Computed values

clean Re(0001), ordered monolayer of the phosphonic acid C8H19O3P (R-PO(OH)2 → RPO3H* + ½ H2, R = octyl), 1-molecule cell, 5.08 molecules/nm² by BEEF-vdW on rev-vdW-DF2 geometries (remark: not checked against measurements) -> reaction energy per molecule (from the uncoated surface and the gas, negative if favourable) -2.05 eV, work function of the uncoated surface 5.23 eV
In-Zn-O in the amorphous phase (In:Zn at. ratio 1:3), O atom (of those within 4 Å) whose 1s level changes most at an O vacancy (charge 0) by LAK on r2SCAN geometries (remark: such values missed their lab check; a learned potential made the glass; most sites may ionize in a larger cell; some sites aren't minima in HSE06; some sites include a lasting rearrangement of the glass) -> size of the quadrupole coupling C_Q of ¹⁷O (mean over the 11 sites where it's bonded to 1 In and 3 Zn) 2.23 MHz, size of the quadrupole coupling C_Q of ¹⁷O (mean over the 7 sites where it's bonded to 4 Zn) 2.21 MHz
Mo3Al in Pm-3n, #223, isolated [110] wire in vacuum, 0.64 nm in diameter,, Al4Mo11 per period, 15 atoms in total by RPBE on rescaled r2SCAN geometries -> density of states at the Fermi level 0.825 states/(eV atom)
reaction RhF5* → RhF4* + F* on Si-terminated MnP-type RhSi(011) (axes b < a < c) precovered with 7.6 F per nm², surface cell area 1.58 nm² by harmonic transition-state theory on RPBE//rev-vdW-DF2 (remark: the surface itself rearranges; an adsorbed state may be short-lived; the layer rearranges into a higher form than its reference, and a lower one may exist; the search may have missed a lower arrangement of the layer) -> log10 of the backward rate constant in s⁻¹ (300 °C, per site at unit coverages) -15.7
hydroxylated rutile SnO2 (110) surface with terminal and bridging OH densities of 4.7 and 4.7 nm⁻² respectively, reaction O-ZnEt* + H2O → O-Zn(OH)* + C2H6 (co-reactant's ligand exchange; following O-H* + ZnEt2 → O-ZnEt* + C2H6; the grafted Zn is bonded to one O and one OH of the surface), 1.29 nm² surface cell by transition-state theory on RPBE//r2SCAN+rVV10 (remark: r2SCAN+rVV10 missed its lab check on barriers; a lower path may exist; sensitive to the slab's thickness) -> log10 of the rate constant of crossing the barrier in s⁻¹ (from the adsorbed state, 300 °C) 3.7, log10 of the rate constant of crossing the barrier in s⁻¹ (from the adsorbed state, 400 °C) 5.0
Ru segregant at the N-terminated Rh(111)/TiN(111) coincidence interface, solute coverage 1 atom per 1.00 nm², 16:13 coincidence cell, 13.9° rotation, TiN strained -0.4% and -0.4% by RPBE (remark: the same calculation in r2SCAN missed its lab check; an idealized interface, with no sites tried inside the TiN) -> Rice-Wang change in the work of separation per solute atom (negative if embrittling) (solute on the Rh fracture surface) 0.00 eV
amorphous InGaZnO4 with a low mass density of 4.75 g cm⁻³, 13 non-hydroxyl O atoms (those within 4 Å of the defect) at interstitial H (charge +1; as a hydroxyl; nearest metals Ga at 2.4 Å, Zn at 2.6 Å, In at 2.7 Å, Ga at 3.2 Å and Zn at 3.3 Å) by DFT-r2SCAN (remark: not checked against measurements; a learned potential made the glass; includes a lasting rearrangement of the glass; without the cell's charged background, about 0.2 eV higher per unit of positive charge) -> mean initial-state O 1s binding-energy shift (relative to the same atoms without the defect) -0.05 eV
amorphous In-Ga-Zn-O (In:Ga:Zn = 2:1:2), metal with a share of the trapped electrons at an O vacancy holding one H (charge -1; with two electrons trapped on metals) by LAK ΔSCF on r2SCAN geometries (remark: not checked against measurements; a learned potential made the glass; without the cell's charged background, about 0.2 eV higher per unit of positive charge; most sites may ionize in a larger cell; some sites aren't minima in HSE06; some sites include a lasting rearrangement of the glass; most sites are probably less stable than at charge +1) -> core-level In 3d binding-energy shift (relative to its element's mean in the defect-free film, mean over the 6 sites where it's bonded to 3 O) -0.36 eV, core-level In 3d binding-energy shift (relative to its element's mean in the defect-free film, mean over the 13 sites where it's bonded to 4 O) -0.29 eV, core-level In 3d binding-energy shift (relative to its element's mean in the defect-free film, mean over the 3 sites where it's bonded to 4 O and 1 H) -0.11 eV, core-level In 3d binding-energy shift (relative to its element's mean in the defect-free film, mean over the 5 sites where it's bonded to 5 O) -0.48 eV
aqueous conversion of [Fe(C2H4NO2)2(H2O)2] (octahedral, quintet, ligand bound by 2 amine N and 2 carboxyl O) to [Fe(C2H4NO2)2(H2O)] (trigonal bipyramidal, quintet, ligand bound by 2 amine N and 2 carboxyl O), balanced by liquid water; ligand, in any protonation state: glycinate by PBE0-D3(BJ)/SMD//B3LYP-D4 with no outer waters (remark: not checked against measurements) -> standard Gibbs energy change at 25 °C -1.8 kJ/mol
Ga-Zn-O in the amorphous phase (Ga:Zn at. ratio 1:5), O atom (bonded to 1 Ga and 2 Zn; to 1 Ga and 3 Zn without the defect; 3.68 Å from the defect) at interstitial H (charge +1; as a hydroxyl; nearest metals Zn at 2.6 Å, Zn at 2.6 Å, Zn at 2.7 Å, Zn at 3.1 Å and Ga at 3.4 Å) by DFT-r2SCAN (remark: not checked against measurements; a learned potential made the glass; includes a lasting rearrangement of the glass; without the cell's charged background, about 0.2 eV higher per unit of positive charge; with the core hole its sign may differ) -> initial-state O 1s binding-energy shift (relative to its element's mean in the defect-free film) 0.35 eV, initial-state O 1s binding-energy shift (relative to the same atom without the defect) 0.17 eV
bare Ge(100) in the p(2×2) buckled-dimer reconstruction, C atom (bonded to 3 H and C) of intact adsorbed EtCOOH, surface coverage 0.78 nm⁻² by PBEsol ΔSCF on r2SCAN+rVV10 geometries (remark: not checked against measurements) -> core-level C 1s binding-energy shift (relative to C bonded to 3 H and C in gaseous EtCOOH) -0.83 eV
gas-phase dissociation Si(OMe)3(Me-amd) → Si(OMe)3 + Me-amd, Me-amd: N,N'-dimethylacetamidinato by PBE0-D3(BJ)//ωB97X-D3(BJ) (remark: not checked against measurements) -> bond dissociation energy at 0 K 4.19 eV
(0001)-oriented β-Si3N4 with 6.0 NH2 and 6.0 NH surface species per nm², band of the Si-N stretch of NH2 bonded to Si (the higher in wavenumber of 2 such; 2 modes per cell) at the reacting site after the step N-H* + Hf(NMe2)4 → N-Hf(NMe2)3* + HNMe2, cell area 1.5 nm² by r2SCAN+rVV10 (remark: the product may have lower forms) -> mean length of the stretching bonds 1.716 Å, Cartesian force constant between the bond's two atoms (along the bond) 21.4 eV/Å², share of the named motion in the band 74 %
diamond cubic Si in Fd-3m, interstitial Mg, charge +1, Td symmetry, atom: the defect's Mg, with 10 Si as neighbours by DFT-r2SCAN (remark: a nearby empty level may soften the modes too much; may depend on the cell's size and k-points) -> single-atom (Einstein) wavenumber (stiffest axis, with all other atoms held) 317 cm-1, single-atom (Einstein) wavenumber (middle axis, with all other atoms held) 314 cm-1, single-atom (Einstein) wavenumber (softest axis, with all other atoms held) 313 cm-1
pristine (10-10) face of GaN, ordered monolayer of the alcohol C8H18O (R-OH → RO* + H*, R = octyl, H* on a surface anion), 1-molecule cell, 3.04 molecules/nm² by optB88-vdW on rev-vdW-DF2 geometries (remark: not checked against measurements) -> reaction energy per molecule (from the uncoated surface and the gas, negative if favourable) -3.35 eV
O_i defect in amorphous Ga-Zn oxide, cation ratio Ga:Zn = 5:1, mean over 7 sites with 2 Ga + 1 Zn around the defect's anion, Fermi level at the conduction band minimum, against ½O2 by DFT-HSE06 (remark: a learned potential made the glass; not checked against measurements, and a related check on crystals missed) -> formation energy (charge -2) -2.19 eV
4H-SiC, Mg_{Si}–Va_{C} complex, 4H polytype, charge -2, Cs symmetry, local vibrational mode: the 2nd highest of 3, mostly of atoms other than the defect's Mg, in a phonon gap by DFT-r2SCAN (remark: its lab check passed, but had no case like this) -> harmonic wavenumber 689 cm-1, harmonic wavenumber (²⁶Mg in place of ²⁴Mg at the defect's Mg) 688 cm-1
CH2C* → CH2* + C* on Ir(100) by RPBE//rev-vdW-DF2 -> activation barrier from the adsorbed reactant 1.44 eV
fluorinated bixbyite In2O3(111) surface with 3.4 bridging F/nm², etch step *InF + *O + HF(g) + HF(g) → *InF-F + *O-H + HF(g) (HF splitting its H-F bond over InF and O, with a second HF as the proton's relay), at a site with one In that starts bonded to O at 2.15, O at 2.16, O at 2.20, O at 2.25, O at 2.27 and F at 2.28 Å, 1.78 nm² cell by r2SCAN+rVV10 -> highest occupied level of the slab (before the step, relative to vacuum) -7.26 eV, lowest unoccupied level of the slab (before the step, relative to vacuum) -5.52 eV, highest occupied level of the slab (after the step, with any gaseous product gone, relative to vacuum) -7.43 eV, lowest unoccupied level of the slab (after the step, with any gaseous product gone, relative to vacuum) -5.66 eV
In-Zn-O in the amorphous phase (In:Zn at. ratio 1:1), In atom (bonded to 6 O; 3.35 Å from the defect) at an O vacancy with one H 2.2 Å away (charge -1; as H on metal; the missing O was bonded to 2 In and 1 Zn; the metals nearest to the vacant site are In at 1.6 Å, In at 1.8 Å, Zn at 2.3 Å, In at 3.2 Å and In at 3.3 Å) by DFT-r2SCAN (remark: such values missed their lab check, which had only other elements; a learned potential made the glass; the structure isn't a minimum in HSE06; it may ionize in a larger cell; metals trap two of the electrons, and in HSE06 such forms are almost never as stable as charge +1) -> quadrupole coupling C_Q of ¹¹⁵In -164 MHz, field-gradient asymmetry η 0.71
Ni in Fm-3m, #225, S_{i} center, ferromagnetic, p(S2) = 1 bar, assuming no compound formation by PBEsol on rescaled RPBE geometries (remark: not checked against measurements) -> log10 of the solubility in S atoms per host atom (100 °C) -19.0, log10 of the solubility in S atoms per host atom (400 °C) -12.9, log10 of the solubility in S atoms per host atom (800 °C) -10.0
HfSi2 in Cmcm, #63, C49 structure with c < a < b, stretched along [001], all other stresses fully relaxed by DFT-r2SCAN (remark: past the first instability in r2SCAN) -> distance between the Si-Si neighbours that the load stretches most (at 12.5% tensile strain) 2.501 Å, distance between the Si-Si neighbours that the load stretches most (at 15% tensile strain) 2.528 Å, distance between the Si-Si neighbours that the load stretches most (at 17.5% tensile strain) 2.562 Å, distance between the Si-Si neighbours that the load stretches most (at 20% tensile strain) 2.601 Å, distance between the Si-Si neighbours that the load stretches most (at 22.5% tensile strain) 2.645 Å, distance between the Si-Si neighbours that the load stretches most (at 25% tensile strain) 2.702 Å
hydroxylated anatase TiO2(001), with 4.7 terminal OH per nm², F atom (bonded to Hf) of intact adsorbed HfF4, coverage 0.78 per nm² by r2SCAN ΔSCF on r2SCAN+rVV10 geometries (remark: not checked against measurements; the real surface's full reconstruction is left out) -> core-level F 1s binding-energy shift (relative to F bonded to Hf in gaseous HfF4) -2.90 eV, initial-state part of the F 1s shift (relative to F bonded to Hf in gaseous HfF4) -1.32 eV, final-state (screening) part of the F 1s shift (relative to F bonded to Hf in gaseous HfF4) -1.58 eV
calcium and niobium co-doped HfO2, monoclinic P21/c polymorph, 6.25% and 12.5% of cation sites respectively, zero stress, one Hf26Nb4Ca2O64 special quasirandom structure (SQS) by DFT-PBEsol (remark: not checked against measurements) -> shortest edge of the pseudocubic cell 5.098 Å, middle edge of the pseudocubic cell 5.179 Å, longest edge of the pseudocubic cell 5.262 Å